Computed values

Formula; Symmetry; System; Method; Remark; Result
the gas-phase dissociation Ru(CO)2(NH3)⁻ → Ru(CO)2⁻ + NH3; -; -; ωB97M-V//ωB97X-D3(BJ); not checked against measurements; energy change on dissociation at 0 K 0.65 eV
amorphous In-Ga oxide (In:Ga = 3:1); -; O atom (neighbours In at 2.12 Å (which has 5 O), In at 2.17 Å (6 O), In at 2.17 Å (5 O)), defect-free, quenched sample 3, 1 eV broadening, energy scale calibrated to ZnO's measured peak; r2SCAN with half a core hole; "such values missed their lab check; a learned potential made the glass"; "O K-edge absorption threshold (taken at a cross-section of 0.25 Mb) 531.25 eV; center of gravity of the O K-edge absorption from 528 to 548 eV 538.01 eV; energy of the 1st of 4 peaks in the oxygen K-edge X-ray absorption spectrum 533.1 eV; energy of the 2nd of 4 maxima in the oxygen K-edge X-ray absorption spectrum 535.6 eV; O K-edge XANES peak position (peak 3 of 4) 539.7 eV; X-ray absorption peak energy Ep (O K edge, 4th of 4 peaks) 545.8 eV"
β-Si3N4(0001) surface with 6.0 OH/nm² and 6.0 NH/nm²; -; recoil ejection of H from the surface, H atom 0.07 Å below the topmost atom, with 1 H-O bond to the surface, 7.51 eV recoil along the outward surface normal, 1.50 nm² cell, 0 K, single trajectory; r2SCAN molecular dynamics; -; "m(H) within the atomic spheres at t = 1.43 fs 0.00 μB; m(H) within the atomic spheres at t = 2.99 fs 0.00 μB; m(H) within the atomic spheres at t = 4.86 fs 0.00 μB; m(H) within the atomic spheres at t = 8.01 fs 0.30 μB; m(H) within the atomic spheres at t = 12.76 fs 0.37 μB"
amorphous oxide of In and Zn in the atomic ratio 2:1; -; "Zn atom (neighbours O at 1.93, 1.94 and 2.02 Å; H at 1.56 Å; nearest metal Zn at 2.75 Å; 1.56 Å from the defect) at an O vacancy holding one H (charge -1; as H on metal; the missing O was bonded to 3 In and 1 Zn; nearest metals In at 1.8 Å, In at 2.0 Å, Zn at 2.1 Å, In at 3.2 Å and In at 3.4 Å)"; r2SCAN; "not checked against measurements; a learned potential made the glass; it may ionize in a larger cell; metals trap two of the electrons, and in HSE06 such forms are almost never as stable as charge +1; includes a lasting rearrangement of the glass; without the cell's charged background, about 0.2 eV higher per unit of positive charge; with the core hole its sign may differ"; "initial-state contribution to the Zn 1s binding energy shift from the average over Zn atoms in the defect-free film 0.78 eV; defect-induced initial-state shift in the Zn 1s binding energy of the same atom 0.61 eV"
SiHN(CH3)2 on MnP-type RhSi(011), Si-terminated, in the b < a < c axis setting; -; -; rev-vdW-DF2; -; "shortest N-Si distance (adsorbate N, surface Si) 1.96 angstrom; shortest Si-Rh distance (adsorbate Si, surface Rh) 2.33 angstrom; shortest bond between an Si atom of the adsorbate and an Si atom of the surface 2.83 angstrom; C–N bond length in the adsorbate 1.49 angstrom; N–Si bond length in the adsorbate 1.93 angstrom; Si–H bond length in the adsorbate 1.50 angstrom"
a-SiO2 with a low mass density; -; reaction Si-O + H2O → Si-OH + H-O of one molecule with one Si-O bond, transition state for attack on a representative 1.63 Å Si–O bond, attacked Si coordinated by 4 O, leaving O by 2 Si at 127° to that bond; r2SCAN+rVV10; the glass is a bond-switching model; "net Bader charge of the silicon atom under attack 3.26 e; Bader charge of the leaving oxygen -1.54 e; Bader charge on the O atom of the molecule -1.42 e; q_Bader(transferred H) 0.68 e"
cyclo[CH2CH2CH2CH2CHCH]* + * → cyclo[CH2CH2CH2CHCHCH]* + H* over Ir(211); -; -; RPBE//rev-vdW-DF2; not checked against measurements; reaction energy E_rxn, non-interacting separate adsorbates -0.82 eV
one Sr atom on free-standing pristine monolayer GaS; -; -; HSE06+rVV10 on r2SCAN+rVV10 geometries; not checked against measurements; barrier to cross the sheet from its most stable binding site 3.18 eV
gas-phase reaction AlMeCl2(AsH3) → AlMeCl2 + AsH3; -; -; r2SCAN-D4//PBE0-D3(BJ); this method missed its lab check; bond dissociation enthalpy (BDE) at 298 K 47.3 kJ/mol
the aqueous cleavage of the Si-Si bond of SiH-Si at a corner of a ten-atom cage cut from silicon and capped with H, as on a (111) face (a cluster model of silicon) by F⁻; -; 3 further explicit waters, etchant at 1 mol/L, associative path; LC-ωPBE-D3(BJ)/SMD//B3LYP-D4; this method missed its lab check; "Gibbs free energy barrier at 25 °C (largest rise from the reactants or any preceding minimum) 132.9 kJ/mol; per-bond log10 TST rate (rate in s⁻¹) for 1 M etchant at T = 25 °C -10.5"
low-density amorphous structure of InGaZnO4 at 5.53 grams per cubic centimetre; -; "Zn atom (neighbours O at 2.02, 2.03 and 2.12 Å; H at 1.66 Å; nearest metal Zn at 2.80 Å; 1.54 Å from the defect) at an O vacancy holding one H (charge +1; as H on metal; the missing O was bonded to 1 In and 2 Zn; nearest metals Zn at 1.5 Å, Zn at 1.6 Å, In at 2.5 Å, Ga at 2.9 Å and Zn at 3.4 Å)"; r2SCAN; "such values missed their lab check; a learned potential made the glass"; "⁶⁷Zn quadrupole coupling constant (C_Q) 19.2 MHz; quadrupolar asymmetry parameter ηQ 0.37"
Ru(0001), with a full layer of H in fcc hollows; -; "surface Ru atom (bonded to 2 H and 9 Ru; 0.1 Å below the adsorbate-free surface's top heavy atom) beside reacted NH (turned into NH2 (with H from the slab, on Ru)), coverage 0.99 per nm²"; r2SCAN ΔSCF on r2SCAN+rVV10 geometries; other products may be lower; "Ru 3d5/2 core-level binding energy (CLBE, Fermi-level reference, aligned to one measured peak) 279.71 eV; Ru 3d5/2 chemical shift referenced to the substrate's own Ru 3d5/2 line -0.28 eV; initial-state contribution to the substrate-referenced ruthenium 3d5/2 binding-energy shift -0.22 eV; final-state contribution to the Ru 3d5/2 core-level shift relative to the substrate peak -0.06 eV"
the gas-phase reaction SnMe3(NCO) → SnMe3 + NCO; -; -; a collision-limit estimate on PBE0-D3(BJ); not checked against measurements; "log10 of the upper-bound first-order rate constant (s⁻¹) in the high-pressure limit at 200 °C -26.5; log10 of the upper-bound first-order rate constant (s⁻¹) in the high-pressure limit at 300 °C -18.7; log10 of the upper-bound first-order rate constant (s⁻¹) in the high-pressure limit at 400 °C -13.3"
reaction of Al(CH3)2Cl with H2O2 to form Al(CH3)2(OOH) and HCl in the gas phase; -; -; PBE0-D3(BJ)//ωB97X-D3(BJ); -; molar reaction enthalpy ΔrH at T = 298 K 24.3 kJ/mol
gas-phase reaction Sn(iPr)(NMe2)3 → SnH(iPr)(NMe2)2 + MeN=CH2; -; -; ωB97M(2)//PBE0-D3(BJ); not checked against measurements; ΔH‡_298K for a single step 239.1 kJ/mol
Br-Si(100)(2×1) with one Si-Br bond on each dimer atom; -; one impact of a neutral 35 eV Ar atom, incident along the normal, aimed at a point 0.1 Å from the middle of the widest gap between the top atoms, on a line that passes 1.90 Å from Si 1.2 Å below the top and 0.15 Å from Si 2.5 Å below the top, slab at 0 K, at the moment of the greatest force on the projectile; r2SCAN molecular dynamics; "the slab is thin for this impact; one trajectory, not a mean"; depth of the projectile relative to the highest host atom (positive below, negative above) 1.18 angstrom
ClF3 adsorbed on unsupported graphene; -; associative (non-dissociative) adsorption at 0.77 nm⁻²; r2SCAN+rVV10; -; "Bader charge on the adsorbate (net, positive for electron loss) -0.16 e; adsorption-induced work function change 0.94 eV"
Mo; Im-3m, #229; free-standing (111) slab, 1.18 nm thick,, 13 monolayers; PBEsol on rescaled r2SCAN geometries; this method missed its lab check on elements' work functions; work function Φ 3.99 eV
CuAl2; I4/mcm; F trapped at a vacancy of Cu, F next to 2 Al, including the vacancy's formation, F taken from F2 gas, removed Cu referred to the pure element; PBEsol on rescaled r2SCAN geometries; "not checked against measurements; a site further from the vacancy may bind it more"; "heat of solution without zero-point correction -1.66 eV; E_sol incl. r2SCAN ZPE -1.64 eV"
the gas-phase dissociation SnH3(NH2) → SnH2(NH2) + H; -; -; B2GP-PLYP-D3(BJ)//ωB97X-D3(BJ); not checked against measurements; bond strength (BDE, 0 K) 3.00 eV
uncovered (111) face of rhodium; -; "Cl atom (in ClSi; bonded to Si) of reacted SiCl2 (split into ClSi (on Rh) and Cl (on Rh)), adsorbate coverage of 1.01 per nm²"; r2SCAN+rVV10; other products may be lower; "bond distance R(Cl–Si) 2.03 angstrom; height above the topmost non-hydrogen atom of the adsorbate-free surface 3.7 angstrom"
reaction FeI2(CO)(g) + e⁻ → FeI(CO)(g) + I⁻(g); -; -; CCSD(T)//ωB97X-D3(BJ); not checked against measurements; thermodynamic threshold energy at 0 K -0.71 eV
TaF5 adsorbed on bare NiSi(010), in the setting Pnma, whose b is the shortest axis; -; coverage 0.89 per nm², reacted: split into TaF4 (on Si) and F (on Si), 1 Ta-F bond opened; vdW-DF2; "not checked against measurements; the thin slab distorts; counts from the monomer, though the vapour can be largely dimers; other products may be lower"; reactive adsorption energy E_ads vs. gas-phase adsorbate (more negative = stronger binding) -2.17 eV
CCHCHCO* → CCHCHC* + O* on Ni(111); -; -; rev-vdW-DF2; not checked against measurements; reaction energy E_rxn, non-interacting separate adsorbates -0.28 eV